Calculated properties

Formula, Symmetry, System, Functional, Remark, ⁷⁵As isotropic hfcc [MHz], ⁷⁵As anisotropic HFCC (A∥ − A_iso)/2 [MHz]
zinc blende GaAs, F-43m, "Co_i center, charge +1, spin 1, about Td symmetry, nucleus: As with 4 Ga at 2.45 to 2.46 Å, 6.34 Å from the atom with the most spin, mean of 24 alike", PBEsol on HSE06 geometries, the isotropic part lacks core polarization; in a test radical the isotropic part was over 25% off the all-electron value, 1.96, 0.64